{"compound": "amorphous InGaZnO4 cooled from the melt at 3 K/ps", "system": "O atom (bonded to 1 In and 3 Zn at 1.90 to 2.39 Å), defect-free, quenched sample 1", "method": "LAK on r2SCAN geometries", "remark": "such values missed their lab check; a learned potential made the glass; the sign means little, as η is near 1", "quadrupole coupling C_Q of ¹⁷O [MHz]": -3.14}